{"compound": "PtAl2", "space_group": "Fm-3m", "system": "Fe on Pt's site, rich limits set by the pure elements or spontaneous vacancies, ignoring other compounds", "method": "optB86b-vdW on r²SCAN geometries", "remark": "not checked against measurements", "solution energy of Fe under Pt-rich conditions, relative to bulk Fe [eV]": 2.54, "solution energy of Fe under Al-rich conditions, relative to bulk Fe [eV]": -0.11}
{"compound": "gaseous V(OH)4", "system": "name: tetrahydroxovanadium", "method": "binary-encounter-Bethe (BEB) theory on G0W0 levels//ωB97X-D3(BJ)", "remark": "not checked against measurements", "σ_ion (total, electron impact, 10 eV) [Å²]": 0.0305, "σ_ion (total, electron impact, 12 eV) [Å²]": 0.133, "σ_ion (total, electron impact, 15 eV) [Å²]": 1.22, "σ_ion (total, electron impact, 20 eV) [Å²]": 3.57, "σ_ion (total, electron impact, 30 eV) [Å²]": 7.08, "σ_ion (total, electron impact, 50 eV) [Å²]": 10.5}
{"compound": "zinc-blende SiGe", "space_group": "F-43m", "system": "vacancy of Si next to interstitial O, an ordered alloy, net spin 0 μB at charge 0 and 1 μB at charge -1", "method": "r²SCAN", "remark": "the same atoms are lower as another defect; such barriers missed their lab check, and real ones can be far lower", "electron capture barrier from Marcus theory (initial charge state 0) [eV]": 0.39, "non-radiative hole-capture barrier by Marcus theory, starting from charge state -1 [eV]": 0.18}
{"compound": "Al1 N1 Ti2", "space_group": "No. 194", "system": "vanadium diffusion via vacancies, Al-site substitutional–vacancy pair, vacancy also on the Al site", "method": "r²SCAN", "remark": "not checked against measurements; an upper bound; activation energies built on it missed their lab check", "migration barrier within the (001) plane [eV]": 0.94, "peak energy of the highest impurity–vacancy exchange step, measured from the most strongly bound impurity–vacancy pair [eV]": 0.87}
{"compound": "a single Co adatom on Ru(0001) with Zn in a quarter of its top layer", "method": "transition-state theory on r²SCAN+rVV10 with PBEsol's prefactor", "remark": "not checked against measurements; the slab's magnetism may be an artefact; the added element's arrangement is assumed", "jump rate per path along the easiest diffusion direction at 25 °C [s⁻¹]": 9200, "jump rate per path along the easiest diffusion direction at 100 °C [s⁻¹]": 490000, "jump rate per path along the easiest diffusion direction at 250 °C [s⁻¹]": 4.6e+07, "jump rate per path along the easiest diffusion direction at 400 °C [s⁻¹]": 5.8e+08}
{"compound": "ScF3 bulk", "space_group": "Pm-3m", "system": "etch reaction ScF3(s) + Hdmae(g) → ScF2(dmae)(g) + HF(g) (dmae = 2-dimethylaminoethoxide)", "method": "ωB97M-V//r²SCAN+rVV10", "remark": "only r2SCAN+rVV10 has a lab check's verdict", "overall reaction energy per removed atom [eV]": 3.30}
{"compound": "zinc-blende GaAs", "space_group": "F-43m", "system": "As on Ga's site next to Mg on Ga's site, in its lowest form at each charge", "method": "HSE", "(+1/0) CTL above the VBM [eV]": 0.71, "linear pressure coefficient of ε(+1/0) − E_VBM [meV/GPa]": 16, "pressure coefficient of the depth of the (+1/0) charge transition level below the conduction band edge [meV/GPa]": 101}
{"compound": "NiSi(010) surface step SiCl2CH2CHCH2(ad) → SiClCH2CHCH2(ad) + Cl(ad) (Ni/Si-terminated, cell edges b < a < c)", "method": "harmonic transition-state theory on RPBE//rev-vdW-DF2", "log10 of the rate constant of the forward reaction in s⁻¹ at 200 °C": 10.2, "log10 of the rate constant of the forward reaction in s⁻¹ at 300 °C": 10.6, "log10 of the rate constant of the forward reaction in s⁻¹ at 400 °C": 10.9, "300 °C reverse rate constant per site at unit coverages, log10(k/s⁻¹)": 8.1}
{"compound": "4H-SiC", "space_group": "No. 186", "system": "C self-interstitial neighboring Si-site vanadium, 4H, q = -1, Si site with 4 C at 1.88–1.89 Å and C site with 4 Si at 1.89 Å", "method": "r²SCAN", "Bader effective charge of an individual C atom at a distance of 0.8 Å from the defect center [e]": -0.75, "C Bader charge averaged over 3 atoms of the type with the lower signed value among 2 types 2.2 Å from the defect center [e]": -2.55, "partial charge q from Bader analysis of one C atom 2.2 Å away from the defect center, the higher in signed value of 2 types there [e]": -1.97, "⟨q_Bader⟩ over 6 Si atoms at 3.1 Å from the defect centre [e]": 2.75, "Bader effective charge of an individual C atom at a distance of 3.3 Å from the defect center [e]": -2.70, "⟨q_Bader⟩ over 3 Si atoms at 3.3 Å from the defect centre [e]": 2.74}
{"compound": "amorphous oxide of Ga and Zn in the atomic ratio 2:1", "system": "O atom (bonded to 2 Ga and 2 Zn; 3.74 Å from the defect) at an O vacancy holding one H (charge +1; as H on metal; the missing O was bonded to 2 Ga and 1 Zn; nearest metals Ga at 1.7 Å, Zn at 1.8 Å, Ga at 3.0 Å, Zn at 3.3 Å and Ga at 3.5 Å)", "method": "r²SCAN", "remark": "not checked against measurements; a learned potential made the glass; without the cell's charged background, about 0.2 eV higher per unit of positive charge; with the core hole its sign may differ", "initial-state ΔBE(O 1s) vs. the O mean in the defect-free film [eV]": -0.21, "defect-induced initial-state shift in the O 1s binding energy of the same atom [eV]": -0.03}
{"compound": "the reaction Al(iPr-amd)(C2H5)2* → Al(iPr-amd)(C2H5)* + C2H5* on Al-terminated NiAl(100)", "system": "iPr-amd: N,N'-diisopropylacetamidinate", "method": "RPBE//rev-vdW-DF2", "remark": "this method puts whole depositions too far uphill; a bond is so stretched that an adsorbate may be little more than its pieces", "reaction energy relative to isolated adsorbed species, without coadsorbate interactions [eV]": -1.28}
{"compound": "ordered AlSb0.75As0.25", "space_group": "No. 215", "system": "Al-site Rh (Rh_Al), ordered compound, μi set to the pure elements", "method": "rev-vdW-DF2 with HSE06 band edges", "remark": "a lower state may be missing; not checked against measurements", "ΔHf (EF = E_VBM + Eg/2) [eV]": 1.69, "favoured charge state with the Fermi energy at the middle of the band gap [e]": 0.00}
{"compound": "tetragonal (P42/nmc) ZrO2 with Eu on 12.5% of the cation sites and compensating vacancies on 3.12% of the O sites", "system": "stress-free, one quasi-random Zr28Eu4O62 cell", "method": "HSE06 on r²SCAN+rVV10 geometries", "remark": "the same calculation in r2SCAN+rVV10 missed its lab check; a more distorted form of the stress-free polar phase is lower", "energy difference from the polar Pca2_1 phase, E − E(Pca2_1) [meV per formula unit]": -44.0}
{"compound": "rutile (TiO2)", "system": "Ti-site Ir (Ir_Ti), total magnetic moment 3 μB for q = +2 and 2 μB for q = +1", "method": "HSE", "remark": "depends on the cell's size", "mass-weighted displacement ΔQ between charge states +2 and +1 [amu^½ Å]": 1.71, "ΔR_max between charge states +2 and +1 [Å]": 0.09}
{"compound": "dissociation step Mo(NH2)(CO)4(ad) → Mo(CO)4(ad) + NH2(ad) on β-Mo2N(001) with mixed Mo/N termination", "method": "harmonic transition-state theory on r²SCAN+rVV10//rev-vdW-DF2", "remark": "the same calculation in rev-vdW-DF2 missed its lab check on barriers; a ligand is bound by another atom than usual", "log10 of the rate constant of the forward reaction in s⁻¹ at 200 °C": 4.3, "log10 of the rate constant of the forward reaction in s⁻¹ at 300 °C": 5.9, "log10 of the rate constant of the forward reaction in s⁻¹ at 400 °C": 7.1}
{"compound": "Ge", "system": "P–As complex (P_Ge–As_Ge), μ_tot(q = +1) = 1 μB, μ_tot(q = 0) = 0 μB, q = 0 in a metastable atomic configuration", "method": "DD-r²SCAN", "remark": "the pair isn't bound at some charges", "(+1/0) CTL above the VBM [eV]": 0.39, "donor ionization energy (+1/0) [eV]": 0.32}
{"compound": "gas-phase protolysis NiCp(NO) + HCOOH → Ni(HCOO)(NO) + CpH", "method": "PW6B95-D3(BJ)//ωB97X-D3(BJ)", "remark": "the same calculation in ωB97M-V missed its lab check on activation energies; spin-contaminated; part of the path wasn't followed, so the barrier may be higher", "ΔH‡ (298 K, singlet path, vs. separated reactants) [kJ mol⁻¹]": 78.1}
{"compound": "short-circuited stack of SrO-terminated SrRuO3(001) bottom electrode, tetragonal P4mm BaTiO3 (001) film and Au(001) top electrode", "system": "film of 17 cation planes, TiO2-terminated on both sides, cubic SrRuO3 perovskite and fcc gold adopting the film's in-plane lattice, abrupt single-domain model, polarized away from the top interface", "method": "PBEsol with a finer k-mesh on r²SCAN+rVV10 geometries", "remark": "the same calculation in HSE06 missed its lab check; sensitive to the k-mesh; a band edge is near the Fermi level in r2SCAN+rVV10, so carriers may spill into the film", "conduction-band offset from the electrode Fermi level (P away from the interface) [eV]": 0.19, "Φn (P pointing toward the interface) [eV]": 0.03, "Φp (P pointing away from the interface) [eV]": 1.64, "hole Schottky barrier height with polarization pointing toward the interface [eV]": 1.80}
{"compound": "cubic BAs", "space_group": "F-43m", "system": "interstitial H, charge -1, C3v symmetry, local vibrational mode: the 2nd highest of 4, a bend or wag of H across its bond to B, 2-fold degenerate", "method": "PBEsol at r²SCAN's lattice", "harmonic vibrational frequency (64-site supercell, single k-point) [cm-1]": 1157}
{"compound": "amorphous InGaZnO4 surface with 6.9 OH groups per nm²", "system": "band of the O-H stretch of OH bonded to Ga and Mo (one mode per cell) at the reacting site before the step O-MoO2Cl* + H2O → O-MoO2(OH)* + HCl (earlier: MoO2Cl2 binds at O-H and loses Cl as HCl), computational cell 1.2 nm² in area", "method": "GGA-PBEsol", "remark": "one small patch, and a learned potential made the glass", "average length of the bonds undergoing the stretching vibration [Å]": 0.972}
{"compound": "Cu substituting for Al at the coincidence interface of Al-terminated θ-CuAl2(001) with Ta-terminated WC-type TaN(0001)", "system": "substituting for Al 3.6 Å from the interface plane, one antisite atom per 1.08 nm², matched at 3:15 surface cells, rotated by 15°, TaN strained by 0.1% and -3.7%", "method": "r²SCAN", "remark": "not checked against measurements; an idealized interface, with no sites tried inside the TaN", "bulk-to-segregation-site energy difference for the solute, substitutional in bulk CuAl2 as reference (negative = exothermic segregation) [eV]": -0.39}
{"compound": "aqueous-phase rupture of the Si–H bond of SiF3-H by the HF2⁻ anion, with the NH4⁺ cation", "system": "associative mechanism, 3 additional explicit waters, preformed etchant complex at 1 mol/L", "method": "ωB97M-V/C-PCM//B3LYP-D4", "remark": "this method missed its lab check; in ωB97M-V/SMD it lies below a neighboring minimum, so is no barrier from that side", "Gibbs energy of the third activated complex (breaking of the Si-O bond and transfer of H) minus that of the separated reactants at 25 °C [kJ mol⁻¹]": 0.1}
{"compound": "monoclinic HfO2", "system": "Ta–Sc complex (Ta_Hf–Sc_Hf), charge +1, spin 1/2, about C1 symmetry, nucleus: Sc with 7 O at 2.05 to 2.31 Å, part of the defect, 2.19 Å from the atom with the most spin", "method": "PBEsol on HSE06 geometries", "remark": "not checked against measurements", "eQV_zz/h at the ⁴⁵Sc nucleus [MHz]": -11.7}
{"compound": "added Ga atom in a-Ta4N5", "system": "initially placed in the largest voids and relaxed, averaged over sites", "method": "RPBE on r²SCAN geometries", "remark": "the same calculation in r2SCAN missed its lab check; a learned potential made the glass; an estimate, as the glass settled further at some sites; some hops end in hardly any well; other atoms move most in some hops; some hops don't start from their lowest state; single hops understate the barrier to diffusion", "solution energy at the easiest hop's saddle against bulk Ga [eV]": 2.48}
{"compound": "amorphous multicomponent oxide with In, Ga and Zn cations in a mole ratio of 2:1:2", "system": "H atom (neighbours Zn at 1.84 Å (which has 3 O), In at 1.89 Å (4 O); nearest O at 2.88 and 2.92 Å) at an O vacancy holding two H (charge +2; as one H on metal and a hydroxyl; the missing O was bonded to 3 In and 1 Zn; nearest metals Zn at 1.9 Å, In at 2.1 Å, In at 2.2 Å, Ga at 3.7 Å and In at 3.8 Å)", "method": "LAK on r²SCAN geometries", "remark": "such values missed their lab check, which had only other elements; a learned potential made the glass", "²H quadrupolar coupling constant (C_Q) [MHz]": 0.053, "quadrupolar asymmetry": 0.28}
{"compound": "gaseous NbPhF4", "system": "name: tetrafluoro(phenyl)niobium", "method": "ωB97X-D3(BJ)", "ZPVE [eV]": 2.748}
{"compound": "Nb(110) surface carrying 19.6 adsorbed hydrogen atoms per nm², with no termination before adsorption", "system": "periodic surface cell, 0.92 nm² in area", "method": "rev-vdW-DF2//r²SCAN+rVV10", "remark": "r2SCAN+rVV10 missed its lab check on level shifts", "φ [eV]": 4.53, "change in work function from the unmodified surface [eV]": -0.19}
{"compound": "one scandium atom incorporated in MnP-type RhSi at the silicon lattice site 1.4 Å below the (011) surface terminated by silicon", "system": "indices refer to a cell with b < a < c", "method": "RPBE on rescaled rev-vdW-DF2 geometries", "remark": "the same calculation in rev-vdW-DF2 missed its lab check on pure metals", "ΔE_sub (Sc from Sc(s), Si to Si(s)) [eV]": 1.01, "energy of the impurity at this site relative to the same kind of site 4.2 Å deep (negative means more stable here) [eV]": -0.06}
{"compound": "quartz (SiO2)", "space_group": "No. 154", "system": "Hf–Al complex (Hf_Si–Al_Si), charge 0, spin 1/2, about C1 symmetry, nucleus: Si with 4 O at 1.60 to 1.62 Å, 4.75 Å from the atom with the most spin", "method": "PBEsol on HSE06 geometries", "remark": "HSE06, which gave the structure, may spread the hole too far; the isotropic part lacks core polarization", "²⁹Si a_iso [MHz]": 1.06, "A_dip(²⁹Si) (A∥ = A_iso + 2A_dip) [MHz]": -0.12}
{"compound": "Au", "space_group": "No. 225", "system": "Zr solute atom at an Au lattice site, coherent TB on (111),", "method": "PBEsol on rescaled r²SCAN geometries (VASP)", "remark": "not checked against measurements", "E_seg at the site nearest the fault plane, negative for binding [eV]": 0.042, "ΔE_seg (most favorable site near the fault, negative = segregation favored) [eV]": -0.001}
{"compound": "Ga1 N1", "system": "Sn–Fe complex (Sn_Ga–Fe_Ga), μ_tot(q = +1) = 5 μB, μ_tot(q = 0) = 4 μB, q = 0 in a metastable atomic configuration", "method": "r²SCAN + one-dimensional multiphonon theory with HSE06 coupling", "remark": "other routes probably dominate; such values missed their lab check badly, and real capture can be far faster", "direct multiphonon-emission cross section for conduction-band electron capture at 300 K, q = +1 [cm²]": 2.4e-15}
{"compound": "amorphous oxide of In and Ga in the atomic ratio 2:1", "system": "O atom (bonded to 4 In; 3.82 Å from the defect) at an O vacancy holding one H (charge -1; as H on metal; the missing O was bonded to 2 In and 1 Ga; nearest metals Ga at 1.5 Å, In at 2.0 Å, In at 2.6 Å, In at 3.2 Å and Ga at 3.2 Å)", "method": "r²SCAN", "remark": "such values missed their lab check; a learned potential made the glass; it may ionize in a larger cell; metals trap two of the electrons, and in HSE06 such forms are almost never as stable as charge +1", "C_Q(¹⁷O) [MHz]": -2.78, "quadrupolar asymmetry": 0.66}